Simulation summary

IrRh (Pmmn) was studied in DFT-HSE06, where its density of states within about 0.2 eV of the Fermi level equals 0.842 states/eV per atom.
The In(Au) defect in monoclinic YbAu4 (C2/m, No. 12) (site fraction 1/24) was studied in MACE-MPA-0 (machine-learned potential), where its substitution energy equals -0.01 eV.
The Pd(Ru) defect (next to 8 Ru and 4 Ti) in tetragonal TiTaRu6 (P4/mmm, No. 123) (site fraction 1/24) was studied in DFT (LDA), where its density of states within about 0.4 eV of the Fermi level equals 1.148 states/eV per atom.
Within v2-sregTM, the tetragonal IrAl3(100) surface (P42/mnm, No. 136) (9.8 Å thick) is found to have a density of states within about 0.2 eV of the Fermi level of 0.415 states/eV per atom.
monoclinic Fe2S3N (Pm, No. 6) was studied in DFT-PBEsol, where its mean distance from N to its nearest neighbour equals 1.784 Å and its mean distance from S to its nearest neighbour equals 1.991 Å.
the tetragonal Cd4ZnTe5(100) surface (I-4, No. 82) (15.2 Å thick) was studied in DFT-PBEsol, where its electron affinity equals 4.25 eV.
Within MACE-MPA-0 (machine-learned potential), a neutral Ca vacancy (5-fold site) in BaCa3Pd (I4mm) (25-atom cell, from the pure elements) is found to have a defect formation energy of 0.68 eV.
Within PBEsol+D3(BJ), the neutral As(i) defect in triclinic Pb4AsI5 (P-1, No. 2) (30-atom simulation cell, with respect to the elemental phases) (remark: doubtful: it includes the strain energy of another functional's geometry) is found to have a defect formation energy of 0.79 eV.
Within MS-B86bl, the hexagonal Ti2PtCuAl2(11-20) surface (P-6m2, No. 187) (4.3 Å thick) (remark: doubtful: it includes the strain energy of another functional's geometry) is found to have a surface energy of 1.82 J/m².
the monoclinic InAlTe3(010) surface (P21/c, No. 14) (12.2 Å thick) was studied in DFT-HSE06, where its electron affinity equals 4.44 eV.
Within vdW-DF-C09, monoclinic Cs2CaZn2SeS3 (Cm, No. 8) is found to have an energy of mixing from Cs2CaZn2S4 and Cs2CaZn2Se4 in the C2/m structure of 4.277 meV/atom.
Within DFT-PBEsol, the cubic MgV4S8(001) surface (F-43m, No. 216) (4.9 Å thick) is found to have a mean distance to the nearest neighbour of 2.273 Å, a distance between the film's outermost nuclei of 3.002 Å and a shortest distance between two atoms of 2.220 Å.
Within DFT-PBEsol, anti-B-sesquioxide-type Mg3N2 (C2/m) is found to have a volume of 11.6 Å³ per atom.
Within DD-r2SCANH, the neutral v(Sc) defect (site 2 of 4) in orthorhombic Y2Sc4InN7 (Imm2, No. 44) (28-atom host supercell) (remark: doubtful: the moment doesn't fit the electron count, so bands are partly filled on this k-mesh) is found to have a theoretical widest gap near the Fermi level of 0.827 eV, a theoretical gap between filled and empty levels of 0.000 eV, a net spin moment of the cell of 1.75 μB and a largest spin moment on one atom of 0.512 μB.
orthorhombic GaBP2 (Cmmm, No. 65) was studied in PBEsol+D3 (remark: doubtful: it includes the strain energy of another functional's geometry), where its energy of mixing from GaP and BP in the P42/mnm structure equals 144.1 meV/atom.
Within DFT-HSE06, triclinic Hf2TiPd4As4 (P1, No. 1) is found to have a theoretical gap between filled and empty levels of 0.000 eV.
tetragonal SrCu2O2 (I41/amd, No. 141) was studied in DFT-PBEsol, where its volume equals 14.4 Å³ per atom.
CaRhNiSi2 (I-4m2) was studied in DFT-r2SCAN, where its energy of formation equals -0.82 eV per atom.
Within HSEsol, the tetragonal MgLa2(110) surface (P4/mmm, No. 123) (10.6 Å thick) is found to have a theoretical band gap of 0.00 eV.
Within DFT-r2SCAN, tetragonal TiV5Sb2 (P-4m2, No. 115) is found to have a density of states within about 0.4 eV of the Fermi level of 0.999 states/eV per atom.
Within DFT (LDA), monoclinic CdHgZn2Sn4Sb8 (C2, No. 5) (remark: doubtful: it includes the strain energy of another functional's geometry) is found to have an energy of mixing from HgZnSn2Sb4 and CdZnSn2Sb4 in the Ama2 structure of 0.201 meV/atom.
A neutral Ca-on-Cr antisite in CaCr2B6 (Immm) (27-atom cell) was studied in r2SCAN+rVV10, where its density of states within about 0.4 eV of the Fermi level equals 0.348 states/eV per atom.
Within PBEsol+DMFT, the (001) surface of CoNi2 (Immm) (7.3 Å film) is found to have a theoretical band gap of 0.00 eV.
Within DFT-PBEsol, a neutral H vacancy in SrH4O2I2 (C2/m) (27-atom cell) is found to have a net spin moment of the cell of 1 μB and a largest spin moment on one atom of 0.283 μB.